DFT results

| formula | symmetry | system | theory | remark | result |
|---|---|---|---|---|---|
| Cu₄WO₅ | I4̄, no. 82 | (100) surface | RPBE | relaxed again into space group I-4m2, with a volume 30% larger than its try's | ΔE_ads(CO) at the RPBE level -1.29 eV |
| ZnGeO₃ | C2/c, no. 15 | (001) surface | the study of adsorption in HSE06 (starting from r2SCAN's structures) | at this coverage | energy of hydrogen adsorption with the Heyd–Scuseria–Ernzerhof (HSE06) functional 1.28 eV |
| C40 TaSi₂ | - | - | r2SCAN+rVV10 | - | net magnetization 0.00 μ_B/atom |
| RaBa3Al8O16 | P-31m | - | r2SCAN meta-GGA | - | G 44 GPa; Young's modulus E 115 GPa |
| YZrGe₂ | Cmcm, no. 63 | - | r2SCAN+rVV10 | - | cell volume per atom 20.6 Å^3/atom |
| VNiPt | Cmcm | - | r2SCAN meta-GGA | - | net magnetization 0.46 μ_B/atom |
| Zr₈Si₂C₇ | P3̄m1, no. 164 | - | r2SCAN meta-GGA | - | net magnetization 0.00 μ_B/atom |
| SrLaAlTiO₆ | P4bm, no. 100 | - | r2SCAN meta-GGA | - | cell volume per atom 11.4 Å^3/atom |
| ZrCoGa₂Al₃ | Cmmm, no. 65 | - | r2SCAN meta-GGA | - | bulk modulus B0 121 GPa |
| Zr3P | P42/n | (130) surface | r2SCAN meta-GGA | - | surface energy γ 1.94 J m⁻² |
| EuBe3O4 | P-62c | - | r2SCAN meta-GGA | the magnetic order is undecided | net magnetization 0.88 μ_B/atom |
| Rb₂MgHfO₂F₄ | P4/mmm, no. 123 | - | r2SCAN meta-GGA | - | G 69 GPa; Young's modulus E 171 GPa |